First-principles data

PET-OMAD-S (machine-learned potential) run on ordered K0.5Na0.5SrBr3 (R3) finished: elastic stiffness coefficient c44 = 7.66 GPa, polycrystalline Poisson's ratio ν (Hill average) = 0.351, polycrystalline longitudinal elastic wave velocity v_l = 2.789 km s⁻¹, polycrystalline transverse sound velocity = 1.335 km s⁻¹, Debye characteristic temperature from elastic data = 136.0 K
HISS run on Sc2NiGa (110) (P4/mmm), t_film = 9.1 Å finished: DOS within ~0.2 eV of E_F = 0.534 states/eV per atom
HSE06+D3 run on Sb2AsS2 (C2/m), Mn_Sb defect (3-fold site), site fraction 1/12 finished: computed widest gap in the density of states around E_F = 0.355 eV, computed energy gap between occupied and unoccupied states = 0.355 eV, net spin magnetic moment per cell = 4 μ_B, highest spin magnetic moment among all atomic sites = 4.347 μ_B
DFT-HSE06 run on PdAu3Al (C2/m), neutral Au_i defect, 30 atoms/cell finished: DOS within ~0.4 eV of E_F = 0.247 states/eV per atom
HSE03 run on Mo3VSe8 (Pmm2), S_Se defect (site 2 of 4), 12.5% S-doped finished: DOS within ~0.4 eV of E_F = 0.278 states/eV per atom
DFT-HSE06 run on BaCuSF, (100)-oriented slab, approx. thickness 8 Å, H instead of the outermost F finished: computed lowest direct band-gap energy E_dir = 2.861 eV
TM run on Rb2CrCl4 (001) (I4/mmm), t_film = 7.9 Å finished: electron work function = 2.5 eV
DFT-r2SCAN run on MnFeGa (110) (I4mm), t_film = 9.2 Å finished: DOS within ~0.2 eV of E_F = 0.495 states/eV per atom, spin polarization near E_F = -25.21 %, highest spin magnetic moment among all atomic sites = 4.174 μ_B
DFT-PBEsol run on MgAgCuIn (F-43m) finished: DOS within ~0.2 eV of E_F = 0.206 states/eV per atom, average band velocity magnitude at E_F = 13.67 10⁵ m/s, modulus of rigidity (Hill average) = 27.36 GPa, E_VRH = 74.39 GPa, elastic stiffness coefficient c11 = 98.77 GPa, elastic stiffness coefficient c12 = 82.96 GPa
DFT-PBEsol run on IrAu2Zn5 (Fmmm) finished: DOS within ~0.4 eV of E_F = 0.278 states/eV per atom
DFT-r2SCAN run on Sc6PtSeS (P-6) finished: E_f = -1.1 eV atom⁻¹
DFT-HSE06 run on GaAlNP (Cm) finished: computed widest gap in the density of states around E_F = 0.893 eV, computed energy gap between occupied and unoccupied states = 0.893 eV
DFT-PBEsol run on Ba3Ga4Si2 (110) (C2/m), t_film = 12.1 Å finished: DOS within ~0.2 eV of E_F = 0.558 states/eV per atom
HSE12s run on Y3C (010) (Immm), t_film = 5.0 Å finished: electron work function = 2.6 eV
MACE-MPA-0 (machine-learned potential) run on Au3In5Sn (Imm2) (remark: without LO-TO splitting) finished: highest optical phonon frequency at Γ = 127 cm-1
MACE-MPA-0 (machine-learned potential) run on Pb2Ca2SbBiS (I4mm) finished: E_f = -0.6 eV atom⁻¹